DFT results

We ran an optimally tuned hybrid (PBE-based, with a spin-orbit correction) on Ga<sub>2</sub>BeSiN<sub>4</sub> (Pna2<sub>1</sub>) and found that its excess of the minimum direct energy gap over E<sub>g</sub> as predicted by the optimally tuned hybrid is 0.00 eV. We ran an optimally tuned hybrid (PBE-based, with a spin-orbit correction) on HfY<sub>2</sub>CaSe<sub>6</sub> (Fdd2) and found that its excess of the minimum direct energy gap over E<sub>g</sub> as predicted by the optimally tuned hybrid is 0.00 eV. When ZrLu<sub>2</sub>CaSeS<sub>5</sub> (Cm) is calculated with an optimally tuned hybrid (PBE-based, with a spin-orbit correction), the excess of the minimum direct energy gap over E<sub>g</sub> as predicted by the optimally tuned hybrid is 0.46 eV. We ran an optimally tuned hybrid (PBE-based, with a spin-orbit correction) on BiLa<sub>3</sub>S<sub>3</sub> (P2<sub>1</sub>3) and found that its excess of the minimum direct energy gap over E<sub>g</sub> as predicted by the optimally tuned hybrid is 0.01 eV. When Mg10Zn10W6ON24Te (P3) is calculated with an optimally tuned hybrid (PBE-based, with a spin-orbit correction), the excess of the minimum direct energy gap over E<sub>g</sub> as predicted by the optimally tuned hybrid is 0.14 eV. We ran an optimally tuned hybrid (PBE-based, with a spin-orbit correction) on BiCs<sub>3</sub>Se<sub>3</sub> (P2<sub>1</sub>3) and found that its excess of the minimum direct energy gap over E<sub>g</sub> as predicted by the optimally tuned hybrid is 0.00 eV. We ran an optimally tuned hybrid (PBE-based) on MgO (Fm-3m) and found that its excess of the minimum direct energy gap over E<sub>g</sub> as predicted by the optimally tuned hybrid is 0.00 eV, its tuned short-range Fock exchange fraction α is 34.5 % and its second central moment of the Wannier function used in the tuning procedure is 0.88 Å². We ran an optimally tuned hybrid (PBE-based, with a spin-orbit correction) on Ba2PbTiO6 (Cm) and found that its excess of the minimum direct energy gap over E<sub>g</sub> as predicted by the optimally tuned hybrid is 0.00 eV. We ran an optimally tuned hybrid (PBE-based, with a spin-orbit correction) on chalcopyrite copper indium sulfide (I-42d) and found that its excess of the minimum direct energy gap over E<sub>g</sub> as predicted by the optimally tuned hybrid is 0.00 eV. We ran an optimally tuned hybrid (PBE-based, with a spin-orbit correction) on TaO<sub>5</sub>As (Pca2<sub>1</sub>) and found that its excess of the minimum direct energy gap over E<sub>g</sub> as predicted by the optimally tuned hybrid is 0.00 eV. We ran an optimally tuned hybrid (PBE-based, with a spin-orbit correction) on weberite-type NbLa<sub>3</sub>O<sub>7</sub> (Pnma) and found that its excess of the minimum direct energy gap over E<sub>g</sub> as predicted by the optimally tuned hybrid is 0.00 eV. We ran an optimally tuned hybrid (PBE-based, with a spin-orbit correction) on MgBe3Te4 (P-4m2) and found that its excess of the minimum direct energy gap over E<sub>g</sub> as predicted by the optimally tuned hybrid is 0.00 eV. When Li2MgHfO4 (P2/c) is calculated with an optimally tuned hybrid (PBE-based, with a spin-orbit correction), the excess of the minimum direct energy gap over E<sub>g</sub> as predicted by the optimally tuned hybrid is 0.19 eV. We ran an optimally tuned hybrid (PBE-based, with a spin-orbit correction) on Ca6HfO8 (Fm-3m) and found that its excess of the minimum direct energy gap over E<sub>g</sub> as predicted by the optimally tuned hybrid is 0.00 eV. We ran an optimally tuned hybrid (PBE-based, with a spin-orbit correction) on YAgO2 (R-3m) and found that its excess of the minimum direct energy gap over E<sub>g</sub> as predicted by the optimally tuned hybrid is 0.50 eV. We ran an optimally tuned hybrid (PBE-based, with a spin-orbit correction) on apatite-type Ba<sub>5</sub>As<sub>3</sub>O<sub>12</sub>F and found that its excess of the minimum direct energy gap over E<sub>g</sub> as predicted by the optimally tuned hybrid is 0.05 eV.